First-principles data

La3 N1 P1 Sb1 [P2₁/m] by r2SCAN+rVV10 -> mean La Bader volume 25.3 Å^3, mean Sb Bader volume 53.8 Å^3, mean P Bader volume 34.2 Å^3, mean N Bader volume 16.9 Å^3
M-yttrium orthotantalate by DFT-r2SCAN -> mean Y Bader volume 11.9 Å^3, mean Ta Bader volume 9.5 Å^3, mean O Bader volume 13.0 Å^3
Y3Al3Si [Imm2] by DFT-r2SCAN -> mean Y Bader volume 18.2 Å^3, mean Al Bader volume 25.0 Å^3, mean Si Bader volume 32.5 Å^3
Cu1 Ge4 Lu2 O12 [P1̄] by r2SCAN+U -> mean Lu Bader volume 12.0 Å^3, mean Cu Bader volume 10.4 Å^3, mean Ge Bader volume 7.7 Å^3, mean O Bader volume 14.9 Å^3
As2 Ba2 Ga2 P1 [C2/m] by r2SCAN+rVV10 -> mean Ba Bader volume 28.2 Å^3, mean Ga Bader volume 17.3 Å^3, mean As Bader volume 33.3 Å^3, mean P Bader volume 29.5 Å^3
Al1 Au8 Ge2 [Immm] by DFT-r2SCAN -> mean Au Bader volume 20.2 Å^3, mean Al Bader volume 6.5 Å^3, mean Ge Bader volume 15.7 Å^3
Fe3 Se8 [R3̄] by DFT-r2SCAN -> mean Fe Bader volume 11.4 Å^3, mean Se Bader volume 24.5 Å^3
Li5 Pa1 S5 [C2/m] by DFT-r2SCAN -> mean Li Bader volume 4.1 Å^3, mean Pa Bader volume 18.0 Å^3, mean S Bader volume 35.4 Å^3
LaPtAu11 [C2/m] by DFT-r2SCAN -> mean La Bader volume 21.1 Å^3, mean Pt Bader volume 17.7 Å^3, mean Au Bader volume 19.1 Å^3
Gd1 S2 Tl1 [R3̄m] by r2SCAN+rVV10 -> mean Tl Bader volume 29.7 Å^3, mean Gd Bader volume 16.7 Å^3, mean S Bader volume 29.4 Å^3
Ag1 Br4 K2 Tl1 [Cmcm] by r2SCAN+rVV10 -> mean K Bader volume 21.0 Å^3, mean Tl Bader volume 34.0 Å^3, mean Ag Bader volume 23.6 Å^3, mean Br Bader volume 41.6 Å^3
O5 Si1 Sn1 Sr1 [C2/c] by DFT-r2SCAN -> mean Sr Bader volume 16.4 Å^3, mean Sn Bader volume 9.7 Å^3, mean Si Bader volume 2.9 Å^3, mean O Bader volume 14.9 Å^3